Computed values

Formula, Symmetry, System, Method, Remark, Result
amorphous In-Ga-Zn oxide (In:Ga:Zn = 2:1:1), -, "O atom (bonded to 2 In and 2 Zn at 1.95 to 2.11 Å), defect-free, quenched sample 1", r2SCAN, such values missed their lab check; a learned potential made the glass, nuclear quadrupole coupling constant C_Q of ¹⁷O 2.24 MHz; asymmetry parameter of the nuclear quadrupole interaction 0.65
C on O's site near the interface of amorphous SiO2 on amorphous InGaZnO4 (model 2), -, 6.6 Å into the amorphous InGaZnO4 from interface 1, HISS, one site in one model; a metastable level in HSE06; the glass itself may hold the carrier; includes a wider rearrangement of the stack; the same calculation in HSE06 missed its lab check, "ε(+2/+1) − E_VBM, a-InGaZnO4 3.34 eV; ε(+1/0) − E_VBM, a-InGaZnO4 2.75 eV; ε(0/-1) − E_VBM, a-InGaZnO4 3.41 eV"
"a-HfO2 surface, OH coverage 6.7 nm⁻²", -, "reaction O-H* + AlCl3 → O-AlCl2* + HCl (first ligand exchange), 1.19 nm² supercell", transition-state theory on RPBE//r2SCAN+rVV10, r2SCAN+rVV10 missed its lab check on barriers; a higher saddle may lie on the way; a more strongly bound state lies off this path; one patch of a glass that a learned potential made; the products lie above the transition state, "log₁₀ of the first-order rate constant for reaction from the adsorbed state, in s⁻¹, at 100 °C -2.1; log₁₀ of the first-order rate constant for reaction from the adsorbed state, in s⁻¹, at 200 °C 1.0; log₁₀ of the first-order rate constant for reaction from the adsorbed state, in s⁻¹, at 300 °C 3.0; log₁₀ of the first-order rate constant for reaction from the adsorbed state, in s⁻¹, at 400 °C 4.4"
non-crystalline In–Ga–Zn oxide with [In]:[Ga]:[Zn] = 4:1:1, -, "O atom (bonded to 3 In and 1 Zn; 3.65 Å from the defect) at an O vacancy holding one H (charge -1; as H on metal; the missing O was bonded to 3 In and 1 Ga; nearest metals In at 1.6 Å, In at 1.7 Å, In at 2.5 Å, In at 3.3 Å and In at 3.4 Å)", r2SCAN, "not checked against measurements; a learned potential made the glass; it may ionize in a larger cell; metals trap two of the electrons, and in HSE06 such forms are almost never as stable as charge +1; without the cell's charged background, about 0.2 eV higher per unit of positive charge; with the core hole its sign may differ", O 1s XPS binding energy shift (initial-state approximation) referenced to the mean of all O sites in the defect-free film -0.03 eV; initial-state chemical shift of the O 1s XPS binding energy from the same atom's defect-free value -0.07 eV
B4 zinc monoxide, -, Y at the Zn position (YZn), HSE06 + a hydrogenic model with r2SCAN's band mass, the host's gap may be too narrow; this method missed its lab check, donor level (+1/0) above E_v 2.51 eV; donor ionization energy (+1/0) 0.03 eV
gas-phase oxidative addition Ir(hfac)(CO) + SiH4 → IrH(SiH3)(hfac)(CO), -, hfac: hexafluoroacetylacetonate, PW6B95-D3(BJ)//ωB97X-D3(BJ), the same calculation in ωB97M-V missed its lab check on transition metals' reaction enthalpies, H(products) − H(reactants) at 298 K -242.1 kJ mol⁻¹
"O vacancy near the SiO2/Si0.5Ge0.5(001) interface, with Si0.5Ge0.5 strained to Si", -, "0.3 Å deep in Si0.5Ge0.5, measured from interface 1, 2-fold coordinated by Si", HISS, one site in one model; shallow levels aren't counted, defect charge q stable over the whole Si0.5Ge0.5 bandgap 0.00 e
nickel disilicide (NiSi2), Fm-3m, Co interstitial (Co_i), RPBE + defect scattering theory, not checked against measurements; the real crystal may never be dilute in its defects, specific residual resistivity (dilute limit) 14.9 μΩ cm per at.%
gas-phase DEA reaction MoF2Cl3 + e⁻ → MoFCl3⁻ + F, -, -, PBE0-D3(BJ)//ωB97X-D3(BJ), not checked against measurements, minimum energy thermochemically required for the reaction at 0 K 0.88 eV
solid W(iPr-guan)(C3H7N)Cl3 (C3H7N has SMILES CC(C)[N-2]), -, "molecular solid, space group P-1, 2 f.u. per primitive cell, ordered approximation to the disordered crystal", rev-vdW-DF2, this method missed its lab check on differences between like compounds; this functional's sublimation energies depend on the pseudopotentials, vibrationless sublimation energy Δ_subE at 0 K 140.0 kJ mol⁻¹; ΔH_sub(298 K) estimated as ΔE_static − 2RT 135.0 kJ mol⁻¹; cohesive energy of the crystal relative to unrelaxed molecules 149.0 kJ mol⁻¹; molecular relaxation energy (gas-phase minimum minus isolated molecule at its crystal geometry) -9.0 kJ mol⁻¹
D023 Al3Zr, I4/mmm, "(110) top surface, current along [1-10], single crystal with fully diffuse surfaces, D023 structure", r2SCAN + a Boltzmann size-effect model, not checked against measurements; its bulk resistivity comes from a calculation that missed its lab check, electrical resistivity as a 5 nm thin film at 295 K 20.9 uOhm cm; electrical resistivity as a 10 nm thin film at 295 K 15.5 uOhm cm; electrical resistivity as a 20 nm thin film at 295 K 12.2 uOhm cm
non-crystalline In–Ga–Zn oxide with [In]:[Ga]:[Zn] = 4:2:3, -, "O atom (neighbours Zn at 1.94 Å (which has 5 O), In at 2.08 Å (6 O), In at 2.13 Å (4 O); 2.72 Å from the defect) at an O vacancy holding one H (charge -1; as H on metal; the missing O was bonded to 2 In and 2 Zn; nearest metals In at 2.1 Å, Zn at 2.2 Å, Zn at 2.3 Å, In at 2.4 Å and In at 2.8 Å)", LAK ΔSCF on r2SCAN geometries, "not checked against measurements; a learned potential made the glass; it may ionize in a larger cell; metals trap two of the electrons, and in HSE06 such forms are almost never as stable as charge +1; without the cell's charged background, about 0.2 eV higher per unit of positive charge", oxygen 1s core-level binding energy minus its mean value in the film without defects -1.21 eV
the gas-phase reaction TiH(OMe)3 → Ti(OMe)2 + MeOH, -, -, CCSD(T)//PBE0-D3(BJ), not checked against measurements; the saddle lies below the separated products; the products need a change of spin, "ΔH‡ (298 K), one step 231.6 kJ mol⁻¹"
pristine TiN(100), -, "tricarbonyl(1,3-cyclohexadiene)ruthenium adsorbed on a full inhibitor layer of butanethiol (bound by BuSH → C4H9S* + ½ H2; 5.6 per nm²), less one molecule per cell,, surface cell area 1.78 nm²", rev-vdW-DF2//r2SCAN+rVV10, not checked against measurements; the reference layer relaxed to a lower form, ΔE_ads for the molecularly adsorbed state (negative = stable) -0.44 eV
Al(CH3O)(CH3)2(ads) → Al(CH3)2(ads) + CH3O(ads) on Al3Ta(110) with Al termination, -, -, rev-vdW-DF2, -, "stretched Al-O bond length in the TS geometry (bond breaking) 2.64 Å; magnitude of the imaginary vibrational wavenumber at the saddle point, slab kept rigid 152 cm^-1; net adsorbate charge at the transition state from Bader analysis -1.10 e; zero-point vibrational energy correction to the forward reaction barrier -0.02 eV"
W-substitutional Mo in freestanding ML 2H-WTe2, -, -, r2SCAN+rVV10, -, equilibrium charge state at midgap 0.00 e
CH3C(CH3)(O)NC(CH3)N_ads on copper (111), -, -, optB88-vdW//rev-vdW-DF2, the same calculation in rev-vdW-DF2 missed its lab check, "formation energy ΔE_f with respect to gaseous CH4, NH3, H2O and H2 5.35 eV"
"clean, fully strained Si0.75Ge0.25(001)-2×1, lattice-matched in plane to Si (strain −1.0%)", -, "reaction AsH3(g) → AsH2* + H* (dissociative adsorption) at the two atoms of one dimer (bare Si and bare Si), 2.36 nm² supercell", r2SCAN+rVV10, one random arrangement of the alloy, "R(As-Si) in the transition-state geometry, new bond 2.40 Å; R(H-Si) in the transition-state geometry, new bond 2.14 Å; d(As–H) at the TS (bond cleaved) 1.64 Å; lower bound on the imaginary frequency of the transition state 849 cm^-1"
interstitial B in a stack of amorphous Al2O3 between Mo(110) electrodes with 6.2 more O per nm², -, "1.2 Å from the electrode's outer plane at interface 1, 8.9×10¹³ per cm²", PBEsol, one site in one model, "number of electrons donated to the metal gate by the defect, Bader partitioning 0.29; Q_Bader(B) 0.39 e"
AuCu3, Pm-3m, "SISF on (111), R = 1/3[-1-12]", r2SCAN, rough, dilatation normal to the fault plane 0.02 Å
near-interfacial V_O center in the Al2O3 (amorphous)/β-Ga2O3(-201) stack, -, "interface 2, depth 2.6 Å into a-Al2O3, 3 aluminum neighbors", TASK, one site in one model; a metastable level in HSE06; includes a wider rearrangement of the stack; not converged with the cell's size; a lower structure may be missing; the same calculation in HSE06 missed its lab check, E(+2/+1) − E_V(β-Ga2O3) 3.39 eV
a-InGaZnO4 at a low density of 5.53 g/cm³, -, "O atom (bonded to 1 In and 2 Ga; 3.60 Å from the defect) at interstitial H (charge -1; as a hydroxyl; nearest metals Ga at 2.4 Å, Zn at 2.5 Å, Zn at 2.5 Å, Zn at 2.9 Å and Ga at 3.1 Å)", r2SCAN, "such values missed their lab check; a learned potential made the glass; it may ionize in a larger cell; metals trap two of the electrons, and in HSE06 such forms are almost never as stable as charge +1; includes a lasting rearrangement of the glass", nuclear quadrupole coupling constant C_Q of ¹⁷O 5.06 MHz; asymmetry parameter of the nuclear quadrupole interaction 0.23
BHCl(ads) → BH(ads) + Cl(ads) on the Rh(111) surface, -, -, harmonic transition-state theory on RPBE//rev-vdW-DF2, -, "log₁₀ of the forward rate constant k_f (s⁻¹) at 200 °C 11.0; log₁₀ of the forward rate constant k_f (s⁻¹) at 300 °C 11.3; log₁₀ of the forward rate constant k_f (s⁻¹) at 400 °C 11.5; log10 of the reverse rate coefficient in s⁻¹ per surface site at 300 °C, for unit coverages of the reacting species 5.6"
"bare Si(100), with buckled dimers (p(2×2))", -, "Ti atom (in I3Ti; bonded to 3 I, and to 3 Si of the surface) of reacted TiI4 (split into I3Ti (on Si) and I (on Si)), coverage 0.85 per nm²", PBEsol ΔSCF on r2SCAN+rVV10 geometries, "its lab check passed, but had no case like this; its calibration, in a metal, may not carry over; other products may be lower; less sure, as electrons probably drifted into a level that the hole pulls down; less sure for a transition metal in a compound", binding energy E_b of the titanium 2p3/2 level with respect to the vacuum level of the surface without adsorbates (calibrated to one measured line) 459.91 eV
substrate-free 1L 2H-MoTe2 with one Hf adatom, -, -, rev-vdW-DF2, the same atoms are lower as another defect; not checked against measurements, E_form of the neutral defect relative to bulk hcp Hf 4.55 eV
adsorbate-free W(110), -, "O atom (bonded to 3 W of the surface) of reacted acetic acid (split into C2H4O (on W) and O (on W)), adsorption density 0.88 nm⁻²", RPBE ΔSCF on r2SCAN+rVV10 geometries, "its lab check passed, but had no case like this; other products may be lower", "O 1s BE (vs. E_F, one-point calibration to experiment) 530.55 eV"
gas-phase DEA reaction NH2I + e⁻ → NH2⁻ + I, -, -, CCSD(T)//ωB97X-D3(BJ), not checked against measurements, minimum energy thermochemically required for the reaction at 0 K 1.07 eV
one magnesium atom incorporated on the tungsten sublattice of tetragonal WSi2 at 1.2 Å below the silicon-terminated (112) face, -, Mg does not stay on-site when relaxed, r2SCAN+rVV10 on rescaled rev-vdW-DF2 geometries, the same calculation in rev-vdW-DF2 missed its lab check on pure metals, energy to replace one tungsten atom with magnesium using the elemental solids as reservoirs 1.98 eV; E_segr from a like site at 5.1 Å depth to this site (negative if exothermic) -0.52 eV
cobalt disilicide (CoSi2), Fm-3m, stoichiometric compound, r2SCAN + transition-state theory with r2SCAN vibrations, this method missed its lab check on diffusion in compounds; a lower path may exist, "Arrhenius activation energy of the Si net-transport diffusion coefficient (not the tracer one) at 300 °C 3.83 eV; diffusion activation volume of Si, net mass transport rather than tracer 0.44 atomic volumes"
Cu4Ge4Y3, Immm, "structure optimized with r2SCAN, axes chosen so that c > b > a", LAK, -, ballistic conductance per unit area across the (111) plane 0.282 ×10¹⁵ S/m²
zincblende gallium monoarsenide, F-43m, "P at the As position (PAs), neutral charge state", PBEsol, -, diagonal element of the isotropic on-site force-constant matrix of P 11.2 eV/Å²
wurtzite GaN with Sc on 16.7% of the cation sites, -, "stress-free, one quasi-random Ga40Sc8N48 cell, uniform polarization reversal through the layered hexagonal structure", r2SCAN+rVV10, -, P_s = ΔP/2 along the c axis 126.2 μC/cm2; average displacement of the anions with respect to the cations 1.242 Å; anion effective charge Z_eff averaged over its displacement -2.99 e